ωB97M-V//ωB97X-D3(BJ) predicts that the reaction InH₃(OH₂)(g) + e⁻ → InH₃⁻(g) + H₂O(g) (remark: not checked against measurements) has a thermochemical threshold energy at 0 K of -0.08 eV.

r²SCAN predicts that Al substituting for Ni in amorphous Ni₅₀Ta₅₀ (averaged over sites) (remark: not checked against measurements; a learned potential made the glass; only 2 sites gave a value) has a substitution energy (against bulk Al and bulk Ni) of -0.19 eV.